{"compound": "Fe2Co2Ge", "space_group": "R-3m, no. 166", "method": "DFT-r2SCAN", "volume per atom [Å³/atom]": 11.6}
{"compound": "Ba2Sr(BO3)2 (001) surface", "space_group": "C2/m, no. 12", "method": "DFT-r2SCAN", "IP [eV]": 4.28}